Calculated properties

| compound | system | functional | remark | result |
|---|---|---|---|---|
| Cl on O's site in amorphous In-Ga-Zn oxide (In:Ga:Zn = 2:3:1) | at an O site originally bonded to Ga at 1.94 Å, Ga at 2.06 Å, In at 2.23 Å, In at 2.37 Å, Fermi level at the conduction band minimum, against ½Cl2 and ½O2 | HSE06 (relaxed in HSE06) | a learned potential made the glass; not checked against measurements; one site in one model; includes a lasting rearrangement of the glass | E^f (q = -1) 2.23 eV |
| CCHCHCHC adsorbate on Pt(111) | - | r²SCAN+rVV10//rev-vdW-DF2 | the same calculation in rev-vdW-DF2 missed its lab check | formation energy (reference species: CH4(g), H2(g)) 5.37 eV |
| Ti(CH3C(CH2)CH3)Cl3 adsorbed on Al-terminated Al3Ti(110) | - | optB88-vdW//rev-vdW-DF2 | the same calculation in rev-vdW-DF2 missed its lab check | formation energy ΔEf with respect to solid titanium and gaseous CH4, HCl and H2 -3.03 eV |
| atomic H adsorbed on Ru(0001) precovered with 5.9 Cl per nm² | 1.02 nm² cell | rev-vdW-DF2 | this method missed its lab check on clean surfaces | E_form (ref. H2(g)) -0.43 eV; adsorption energy difference from the bare surface (positive if weaker) 0.19 eV |